Relaxed structures from a DFT study of MoOBr4 adsorbed on Si-terminated Mo5Si3(110)

They can include metastable forms and reference structures, such as a clean host or a free molecule. Learned potentials proposed many of the starting structures, and made any amorphous part.

A slab (Br4Mo31OSi24, net moment 0.9 μB), relaxed in rev-vdW-DF2 with the first 21 atoms held:
60
Lattice="10.0396 0 0 -0.743 10.012 0 0 0 25" pbc="T T F"
Si 9.141 0.834 6
Si 7.344 2.503 6
Si 5.547 4.172 6
Si 3.75 5.84 6
Si 1.953 7.509 6
Si 0.156 9.178 6
Mo 6.842 0.161 7.01
Mo 1.4 1.508 7.01
Mo 3.248 3.498 7.01
Mo 7.846 4.845 7.01
Mo -0.346 6.835 7.01
Mo 4.251 8.183 7.01
Si 4.121 0.834 7.129
Si 0.527 4.172 7.129
Si 6.973 7.509 7.129
Mo 8.93 2.409 8.058
Mo 5.758 2.597 8.058
Mo 5.335 5.746 8.058
Mo 2.164 5.935 8.058
Mo 1.741 9.083 8.058
Mo 8.61 9.272 8.058
Mo 5.006 0.008 9.417
Si 7.466 0.831 9.409
Si 0.779 0.85 9.377
Mo 3.24 1.658 9.404
Mo 1.412 3.353 9.413
Si 3.884 4.168 9.39
Si 7.225 4.155 9.383
Mo -0.359 4.989 9.439
Mo 7.869 6.678 9.431
Si 0.297 7.499 9.379
Si 3.634 7.51 9.408
Mo 6.081 8.338 9.446
Mo 5.789 2.534 10.735
Mo 2.135 5.938 10.721
Mo 1.772 9.079 10.744
Mo 8.639 9.269 10.703
Mo 8.932 2.424 10.774
Mo 5.344 5.766 10.758
Mo 1.462 1.533 11.729
Mo 3.253 3.497 11.748
Si 6.938 7.522 11.742
Si 4.09 0.888 11.752
Si 0.573 4.14 11.807
Mo 7.87 4.86 11.774
Mo -0.337 6.813 11.802
Mo 6.948 0.12 11.853
Mo 4.242 8.252 11.873
Si 5.546 4.09 12.71
Si 0.225 9.183 12.725
Si 9.262 0.832 12.839
Si 7.37 2.552 12.829
Si 3.784 5.838 12.801
Si 1.942 7.462 12.787
O 7.363 9.924 13.699
Mo 6.329 8.229 14.043
Br 8.409 6.218 14.071
Br 4.168 9.476 14.325
Br 4.924 6.139 15.014
Br 7.063 8.455 16.441

A slab (Br4Mo31OSi24), relaxed in rev-vdW-DF2 with the first 21 atoms held:
60
Lattice="10.0396 0 0 -0.743 10.012 0 0 0 25" pbc="T T F"
Si 9.141 0.834 6
Si 7.344 2.503 6
Si 5.547 4.172 6
Si 3.75 5.84 6
Si 1.953 7.509 6
Si 0.156 9.178 6
Mo 6.842 0.161 7.01
Mo 1.4 1.508 7.01
Mo 3.248 3.498 7.01
Mo 7.846 4.845 7.01
Mo -0.346 6.835 7.01
Mo 4.251 8.183 7.01
Si 4.121 0.834 7.129
Si 0.527 4.172 7.129
Si 6.973 7.509 7.129
Mo 8.93 2.409 8.058
Mo 5.758 2.597 8.058
Mo 5.335 5.746 8.058
Mo 2.164 5.935 8.058
Mo 1.741 9.083 8.058
Mo 8.61 9.272 8.058
Mo 5.013 0.013 9.441
Si 0.768 0.828 9.375
Si 7.475 0.836 9.378
Mo 3.24 1.666 9.437
Mo 1.421 3.347 9.435
Si 3.874 4.171 9.38
Si 7.221 4.162 9.372
Mo -0.353 4.992 9.402
Mo 7.859 6.692 9.403
Si 0.281 7.512 9.369
Si 3.615 7.52 9.402
Mo 6.089 8.341 9.432
Mo 8.965 2.41 10.721
Mo 5.338 5.763 10.707
Mo 1.704 9.075 10.732
Mo 5.748 2.581 10.764
Mo 2.187 5.902 10.768
Mo 8.584 9.294 10.787
Mo 7.852 4.849 11.704
Mo -0.358 6.823 11.702
Mo 6.854 0.161 11.799
Si 4.123 0.786 11.781
Mo 1.39 1.575 11.775
Mo 3.259 3.501 11.822
Si 0.488 4.229 11.787
Si 7.027 7.458 11.772
Mo 4.302 8.18 11.869
Si 9.14 0.92 12.792
Si 7.376 2.539 12.77
Si 5.593 4.19 12.77
Si 3.832 5.837 12.768
Si 1.881 7.438 12.778
Si 0.04 9.042 12.891
Mo 2.415 9.656 13.946
Br 2.444 2.274 14.046
Br 5.109 9.264 14.11
O 0.432 9.51 14.425
Br 2.365 7.198 15.172
Br 3.494 0.258 16.397

A slab (Br4Mo31OSi24, net moment 1.5 μB), relaxed in rev-vdW-DF2 with the first 21 atoms held:
60
Lattice="10.0396 0 0 -0.743 10.012 0 0 0 25" pbc="T T F"
Si 9.141 0.834 6
Si 7.344 2.503 6
Si 5.547 4.172 6
Si 3.75 5.84 6
Si 1.953 7.509 6
Si 0.156 9.178 6
Mo 6.842 0.161 7.01
Mo 1.4 1.508 7.01
Mo 3.248 3.498 7.01
Mo 7.846 4.845 7.01
Mo -0.346 6.835 7.01
Mo 4.251 8.183 7.01
Si 4.121 0.834 7.129
Si 0.527 4.172 7.129
Si 6.973 7.509 7.129
Mo 8.93 2.409 8.058
Mo 5.758 2.597 8.058
Mo 5.335 5.746 8.058
Mo 2.164 5.935 8.058
Mo 1.741 9.083 8.058
Mo 8.61 9.272 8.058
Mo 4.999 0.01 9.406
Si 0.774 0.835 9.386
Si 7.465 0.83 9.384
Mo 3.237 1.654 9.438
Mo 1.425 3.347 9.447
Si 3.889 4.174 9.377
Si 7.215 4.172 9.403
Mo -0.369 5 9.444
Mo 7.842 6.678 9.445
Si 0.266 7.504 9.39
Si 3.622 7.495 9.374
Mo 6.086 8.335 9.386
Mo 5.729 2.597 10.738
Mo 2.132 5.921 10.729
Mo 1.724 9.104 10.714
Mo 8.632 9.242 10.74
Mo 8.918 2.398 10.752
Mo 5.362 5.732 10.752
Si 0.48 4.124 11.745
Si 6.834 7.629 11.73
Mo 4.217 8.15 11.72
Mo 6.848 0.183 11.754
Si 4.187 0.745 11.81
Mo 1.459 1.475 11.813
Mo 3.304 3.44 11.765
Mo 7.865 4.86 11.84
Mo -0.353 6.836 11.842
Si 9.158 0.778 12.735
Si 7.376 2.499 12.809
Si 5.551 4.172 12.825
Si 3.678 5.796 12.797
Si 1.96 7.475 12.822
Si 0.211 9.174 12.817
O 2.364 6.193 13.975
Br 2.198 2.771 14.079
Mo 0.504 4.936 14.078
Br 8.418 6.332 14.105
Br 8.856 3.055 14.939
Br 1.057 5.079 16.526

A slab (Br4Mo31OSi24), relaxed in rev-vdW-DF2 with the first 21 atoms held:
60
Lattice="10.0396 0 0 -0.743 10.012 0 0 0 25" pbc="T T F"
Si 9.141 0.834 6
Si 7.344 2.503 6
Si 5.547 4.172 6
Si 3.75 5.84 6
Si 1.953 7.509 6
Si 0.156 9.178 6
Mo 6.842 0.161 7.01
Mo 1.4 1.508 7.01
Mo 3.248 3.498 7.01
Mo 7.846 4.845 7.01
Mo -0.346 6.835 7.01
Mo 4.251 8.183 7.01
Si 4.121 0.834 7.129
Si 0.527 4.172 7.129
Si 6.973 7.509 7.129
Mo 8.93 2.409 8.058
Mo 5.758 2.597 8.058
Mo 5.335 5.746 8.058
Mo 2.164 5.935 8.058
Mo 1.741 9.083 8.058
Mo 8.61 9.272 8.058
Mo 5.015 0.016 9.404
Si 0.758 0.834 9.375
Si 7.505 0.844 9.37
Mo 3.233 1.656 9.432
Mo 1.421 3.334 9.434
Si 3.868 4.179 9.384
Si 7.242 4.195 9.41
Mo -0.363 4.995 9.434
Mo 7.865 6.69 9.442
Si 0.281 7.498 9.396
Si 3.634 7.514 9.382
Mo 6.096 8.328 9.417
Mo 5.743 2.614 10.667
Mo 2.188 5.943 10.748
Mo 1.734 9.143 10.707
Mo 8.65 9.216 10.736
Mo 8.936 2.42 10.796
Mo 5.355 5.725 10.759
Mo 6.835 0.109 11.668
Si 0.523 4.261 11.72
Mo 4.281 8.179 11.739
Si 4.193 0.804 11.792
Mo 1.416 1.499 11.773
Mo 3.243 3.464 11.809
Mo -0.321 6.879 11.826
Si 6.977 7.506 11.817
Mo 7.826 4.837 11.931
Si 2.025 7.585 12.739
Si 9.094 0.791 12.807
Si 7.267 2.376 12.818
Si 5.492 4.05 12.79
Si 3.776 5.839 12.769
Si 0.176 9.229 12.843
Mo 9.473 3.803 13.893
O 8.471 1.916 14.073
Br 1.96 2.677 14.057
Br 0.382 6.206 14.42
Br 7.376 5.193 14.583
Br -0.225 3.55 16.403
